free-standing (1̄11) slab of monoclinic (P21/c) ZrO₂ with 6 cation layers, bare, Al_Zr (1) and F_O (1) per 44 Å² cell, both in the outermost cation layer | PBEsol on r²SCAN+rVV10 geometries (remark: not checked against measurements) | solution energy per aluminum atom, corundum and HF in, monoclinic ZrO₂ and H₂O out: -0.447 eV per Al | Δ(E_vac,near − E_vac,far) on doping (faces near to and far from the dopants): 0.01 eV